First-principles data

Ba4CoTaO8 in Cmmm | r²SCAN+U | maximum local magnetic moment 2.96 μB | magnetization 0.00 T | energy advantage of parallel spin alignment over the best alternative arrangement -15 meV per magnetic atom
FeTiO3 in Pna2_1 | r²SCAN+U | maximum local magnetic moment 3.40 μB | magnetization 0.00 T | energy advantage of parallel spin alignment over the best alternative arrangement -18.8 meV per magnetic atom [experiment: FeTiO3 (R-3): ordered moment = 4 μB (for Fe, approximate, neutron diffraction)]
Mn2Fe4BP2 in Amm2 | PBE | maximum local magnetic moment 2.57 μB | magnetization 1.52 T | magnitude of the spin polarization at the Fermi level 2 % | energy advantage of parallel spin alignment over the best alternative arrangement 82 meV per magnetic atom
Na3NiCoMnO6 in Cm | r²SCAN+U | maximum local magnetic moment 2.63 μB | magnetization 0.00 T | energy advantage of parallel spin alignment over the best alternative arrangement -21 meV per magnetic atom
HfCoGe in Pnma | r2SCAN | maximum local magnetic moment 1.01 μB | magnetization 0.24 T | magnitude of the spin polarization at the Fermi level 18 % | energy advantage of parallel spin alignment over the best alternative arrangement 9 meV per magnetic atom
FeHfCl6 in P-31c | r²SCAN+rVV10 | maximum local magnetic moment 3.53 μB | magnetization 0.00 T | energy advantage of parallel spin alignment over the best alternative arrangement -1 meV per magnetic atom
InCr2O4 in Fd-3m | r2SCAN | maximum local magnetic moment 2.61 μB | magnetization 0.95 T | magnitude of the spin polarization at the Fermi level 32 % | energy advantage of parallel spin alignment over the best alternative arrangement 16 meV per magnetic atom
CrRuO4 in I4_1md | r2SCAN | maximum local magnetic moment 2.04 μB | magnetization 0.43 T | magnitude of the spin polarization at the Fermi level 56 % | energy advantage of parallel spin alignment over the best alternative arrangement -29.7 meV per magnetic atom
LaAgTc2O6 in Pmma | r2SCAN | maximum local magnetic moment 1.42 μB | magnetization 0.00 T | energy advantage of parallel spin alignment over the best alternative arrangement -308.5 meV per magnetic atom
CuF4 in Cmce | r2SCAN | maximum local magnetic moment 0.53 μB | magnetization 0.00 T | magnitude of the spin polarization at the Fermi level 0.0 % | energy advantage of parallel spin alignment over the best alternative arrangement -49 meV per magnetic atom
FeBrF2 in C222_1 | r²SCAN+U | maximum local magnetic moment 3.93 μB | magnetization 0.00 T | energy advantage of parallel spin alignment over the best alternative arrangement -111 meV per magnetic atom
Li2Mn3S4 in I-42m | r2SCAN (remark: the magnetic order is undecided) | maximum local magnetic moment 4.11 μB | magnetization 0.00 T | energy advantage of parallel spin alignment over the best alternative arrangement -356 meV per magnetic atom
NaFeF4 in Cmmm | r²SCAN+U | maximum local magnetic moment 4.02 μB | magnetization 0.00 T | energy advantage of parallel spin alignment over the best alternative arrangement -9 meV per magnetic atom
EuNi4Cu in Cmmm | r2SCAN | maximum local magnetic moment 6.60 μB | magnetization 0.73 T | magnitude of the spin polarization at the Fermi level 80 %
CrOBr in Pmmn | r²SCAN+U (remark: the magnetic order is undecided) | maximum local magnetic moment 2.48 μB | magnetization 0.64 T | energy advantage of parallel spin alignment over the best alternative arrangement 0.0 meV per magnetic atom
RbV2O5 in Cc | r2SCAN | maximum local magnetic moment 0.62 μB | magnetization 0.00 T | energy advantage of parallel spin alignment over the best alternative arrangement -8 meV per magnetic atom